La2Cd2SbPO2 (P4mm)
functional: HSE
calculated least direct gap: 1.40 eV
calculated band gap with spin-orbit coupling: 1.23 eV
calculated least direct gap with spin-orbit coupling: 1.23 eV